DFT results

Task: estimate the r2SCAN+rVV10 result for a surface Hf atom (bonded to 6 O, and to N of the adsorbate; 3.2 Å below the adsorbate-free surface's top heavy atom) beside intact adsorbed imidazole on amorphous HfO2 surface at a coverage of 6.7 OH per nm² (coverage 0.84 per nm²) (remark: one small patch, and a learned potential made the glass).
Answer: min. Hf-O bond distance 2.02 Å, longest Hf–O bond 2.30 Å and surface–adsorbate Hf–N bond length 2.45 Å

Q: What does r2SCAN+rVV10 give for (In, Ta) co-doped monoclinic HfO2 (P21/c) with 12.5% In and 12.5% Ta on the cation sites (stress-free, one quasi-random Hf24In4Ta4O64 cell) (remark: not checked against measurements)?
A: The shortest pseudocubic lattice parameter is 5.084 Å, the intermediate pseudocubic lattice parameter is 5.178 Å and the max(a_pc, b_pc, c_pc) is 5.252 Å.

Q: What does ωB97M-V without VV10//ωB97X-D3(BJ) give for gaseous [GaBr3]2 (name: gallium tribromide dimer)?
A: The dipole moment is 0.58 D.

Task: estimate the r2SCAN+rVV10//rev-vdW-DF2 result for PhEt adsorbed on Mo(110) precovered with 8.0 O per nm² (1.12 nm² cell, PhEt: ethylbenzene) (remark: the same calculation in rev-vdW-DF2 missed its lab check on clean surfaces; the layer rearranges into a higher form than its reference, and a lower one may exist).
Answer: ΔE_ads (negative for stable adsorption) -2.41 eV and adsorption energy difference from the bare surface (positive if weaker) 0.54 eV